Computed values

r2SCAN meta-GGA predicts that rhombohedral Sc4NiRh2Ga (space group R-3m) has a worst-axis ρ0λ of 12.8 ×10⁻¹⁶ Ω m².

r2SCAN meta-GGA gives tetragonal Ru4Zn3 (space group I4/mmm) a worst-axis ρ0λ of 37.3 ×10⁻¹⁶ Ω m².

r2SCAN meta-GGA predicts that NiRh4ZnAl2 (space group P4/mmm) has a worst-axis ρ0λ of 19.0 ×10⁻¹⁶ Ω m² and a degree of spin polarization of the current of 45 %.

r2SCAN meta-GGA gives Pd5ZnAs (space group P4/mmm) a worst-axis ρ0λ of 17.7 ×10⁻¹⁶ Ω m².

r2SCAN meta-GGA predicts that hexagonal Ti6CuP2 (space group P-62m) has a worst-axis ρ0λ of 36.7 ×10⁻¹⁶ Ω m².

r2SCAN meta-GGA gives orthorhombic ZrRu6Ga5 (space group Cmmm) a worst-axis ρ0λ of 13.3 ×10⁻¹⁶ Ω m² and a degree of spin polarization of the current of 1 %.

r2SCAN meta-GGA predicts that tetragonal Y5Rh15B4 (space group P4/mmm) has a worst-axis ρ0λ of 33.4 ×10⁻¹⁶ Ω m² and a degree of spin polarization of the current of -13 %.

r2SCAN meta-GGA gives YHfRh (space group Imma) a worst-axis ρ0λ of 17.2 ×10⁻¹⁶ Ω m².

r2SCAN meta-GGA gives tetragonal HfTi2Ni2 (space group P4/mbm) a worst-axis ρ0λ of 22.4 ×10⁻¹⁶ Ω m².

r2SCAN meta-GGA predicts that orthorhombic Ti3MoRh (space group Cmcm) has a worst-axis ρ0λ of 37.9 ×10⁻¹⁶ Ω m².

r2SCAN meta-GGA predicts that tetragonal MgIrIn (space group P4_2/mmc) has a worst-axis ρ0λ of 22.6 ×10⁻¹⁶ Ω m².

r2SCAN meta-GGA predicts that rhombohedral Ca3Ni8Cu (space group R3m) has a worst-axis ρ0λ of 24.8 ×10⁻¹⁶ Ω m² and a degree of spin polarization of the current of -10 %.